DFT results

Task: estimate the r²SCAN result for Al2Ti2SnGeSiO13 (space group P3).
Answer: shear modulus of elasticity 83 GPa and E-modulus 215 GPa

Task: estimate the PBEsol result for ordered TaGe0.25Si1.75 (space group C2).
Answer: shear modulus of elasticity 117 GPa and E-modulus 288 GPa

Q: What does r²SCAN give for Sc4ZrN4 (space group I4/m)?
A: The shear modulus of elasticity is 125 GPa and the E-modulus is 303 GPa.

Q: What does r²SCAN give for TlSr2LaHf2Zr2O12 (space group P1)?
A: The shear modulus of elasticity is 82 GPa and the E-modulus is 212 GPa.

Task: estimate the r²SCAN result for HfZn2As2I2 (space group P-3m1).
Answer: shear modulus of elasticity 12 GPa and E-modulus 30 GPa

Q: What does r²SCAN give for LiAl5S8 (space group F-43m)?
A: The shear modulus of elasticity is 43 GPa and the E-modulus is 110 GPa.

Q: What does r²SCAN give for corundum-type In2O3 (space group R-3c)?
A: The shear modulus of elasticity is 68 GPa and the E-modulus is 182 GPa.
Measurements on In2O3 (phase not stated) find a Young's modulus of 160.03 GPa (film, 298 K, crystallised by plasma bombardment at -800 V bias, on glass, 30 nm indentation depth, nanoindentation).

Q: What does r²SCAN give for IrBO3 (space group R-3c)?
A: The shear modulus of elasticity is 110 GPa and the E-modulus is 287 GPa.

Task: estimate the r²SCAN result for Be3As2 (space group Ia-3).
Answer: shear modulus of elasticity 64 GPa and E-modulus 154 GPa

Task: estimate the r2SCAN+U result for Ba3SrNiO5 (space group P4/nmm).
Answer: shear modulus of elasticity 25 GPa and E-modulus 68 GPa

Q: What does r²SCAN give for kahlenbergite (KAl11O17)?
A: The shear modulus of elasticity is 86 GPa and the E-modulus is 221 GPa.

Q: What does r2SCAN+rVV10 give for TlBi3 (space group Pm-3m)?
A: The shear modulus of elasticity is 9 GPa and the E-modulus is 25 GPa.

Q: What does r2SCAN+rVV10 give for Rb2BaSnTe4 (space group P21/c)?
A: The shear modulus of elasticity is 7 GPa and the E-modulus is 19 GPa.

Q: What does r²SCAN give for ScHfTe3 (space group P3m1)?
A: The shear modulus of elasticity is 14 GPa and the E-modulus is 35 GPa.

Q: What does r²SCAN give for VO (space group P63/mmc)?
A: The shear modulus of elasticity is 104 GPa and the E-modulus is 264 GPa.

Q: What does r2SCAN+rVV10 give for ordered Mg2.75Hg0.25As2 (space group Cc)?
A: The shear modulus of elasticity is 29 GPa and the E-modulus is 73 GPa.

Q: What does r2SCAN+U give for PbV4O9 (space group P4/n)?
A: The shear modulus of elasticity is 36 GPa and the E-modulus is 87 GPa.

Task: estimate the r²SCAN result for K4Tl4Al6Si6O24ClF (space group P23).
Answer: shear modulus of elasticity 30 GPa and E-modulus 79 GPa

Task: estimate the r2SCAN+D4 result for La2GeI2 (space group R-3m).
Answer: shear modulus of elasticity 12 GPa and E-modulus 31 GPa

Task: estimate the r²SCAN result for ReIrSi2 (space group P21).
Answer: shear modulus of elasticity 81 GPa and E-modulus 214 GPa

Task: estimate the r²SCAN result for Cs2Rb2Mg3Br4Cl6 (space group Cmce).
Answer: shear modulus of elasticity 9 GPa and E-modulus 24 GPa

Task: estimate the r2SCAN+D4 result for Ge2TeI2 (space group R-3m).
Answer: shear modulus of elasticity 13 GPa and E-modulus 33 GPa

Q: What does r²SCAN give for Al7O3(PO4)5 (space group C2)?
A: The shear modulus of elasticity is 35 GPa and the E-modulus is 82 GPa.

Q: What does r²SCAN give for molybdite (MoO3)?
A: The shear modulus of elasticity is 38 GPa and the E-modulus is 88 GPa.

Task: estimate the r²SCAN result for HfNb4N (space group I4/mmm).
Answer: shear modulus of elasticity 53 GPa and E-modulus 145 GPa

Q: What does r²SCAN give for Ba2BiAlTe3Se2 (space group Pnma)?
A: The shear modulus of elasticity is 14 GPa and the E-modulus is 36 GPa.

Task: estimate the r2SCAN+U+rVV10 result for VOF2 (space group Cmcm).
Answer: shear modulus of elasticity 42 GPa and E-modulus 99 GPa

Q: What does r²SCAN give for Si2Se3 (space group C2)?
A: The shear modulus of elasticity is 9 GPa and the E-modulus is 23 GPa.

Q: What does r2SCAN+rVV10 give for TaOF3 (space group I4/m)?
A: The shear modulus of elasticity is 41 GPa and the E-modulus is 95 GPa.

Task: estimate the r2SCAN+U result for Th2Ti2O7 (space group Fd-3m).
Answer: shear modulus of elasticity 80 GPa and E-modulus 211 GPa

Task: estimate the r²SCAN result for Cu4Mn13Al11Te32 (space group P-4).
Answer: shear modulus of elasticity 14 GPa and E-modulus 39 GPa

Q: What does r²SCAN give for Cs3YBiSb (space group Pbcm)?
A: The shear modulus of elasticity is 6 GPa and the E-modulus is 14 GPa.